Simulation summary

1. InAg₂La₃ (P4/mmm, No. 123): DFT (r2SCAN) interband ε2 (0.5 eV) 51, interband ε2 (0.75 eV) 35, interband ε2 (1 eV) 33, interband ε2 (1.25 eV) 30, interband ε2 (1.5 eV) 23, interband ε2 (2 eV) 15